Simulation summary

crystal, case, method, remark, "core-level Ga 2p3/2 binding energy (from the vacuum level of the adsorbate-free surface, calibrated to one measured line) [eV]"
clean GaN(101̄0) surface, "surface Ga atom (bonded to 3 N, and to N of the adsorbate; level with the adsorbate-free surface's top heavy atom; Ga-N 1.86 to 1.96 Å, Ga-adsorbate N 2.01 Å) beside intact adsorbed Sn(NMe2)4, adsorption density 1.01 nm⁻²", r2SCAN ΔSCF on r2SCAN+rVV10 geometries, "its lab check passed, but had no case like this; its calibration, in a metal, may not carry over", 1121.55
clean β-Ga₂O₃(010) slab, "surface Ga atom (bonded to 3 O, and to F of the adsorbate; 0.1 Å below the adsorbate-free surface's top heavy atom) beside reacted SiF4 (split into F3Si (on Ga and O) and F (on Ga)), adsorption density 0.73 nm⁻²", r2SCAN ΔSCF on r2SCAN+rVV10 geometries, "its lab check passed, but had no case like this; the surface is metastable, as it has a lower form; its calibration, in a metal, may not carry over; other products may be lower", 1123.26
rutile SnO₂(110) hydroxylated to 4.7 terminal OH and 4.7 bridging OH per nm², "Ga atom (in C2H5Ga; bonded to C, and to 4 O of the surface) of the adsorbed product of the step O-H* + O-GaEt2* → (O)2GaEt* + C2H6 (earlier: GaEt3 binds at O-H and loses Et as C2H6), adsorption density 0.78 nm⁻²", HSE06 ΔSCF on r2SCAN+rVV10 geometries, "its lab check passed, but had no case like this; its calibration, in a metal, may not carry over; the product may have lower forms", 1123.15
clean GaAs(110) surface, "surface Ga atom (bonded to 3 As, and to Cl of the adsorbate; 0.5 Å below the adsorbate-free surface's top heavy atom) beside intact adsorbed ZrCl4, adsorption density 0.74 nm⁻²", HSE06 ΔSCF on r2SCAN+rVV10 geometries, "its lab check passed, but had no case like this; its calibration, in a metal, may not carry over", 1122.06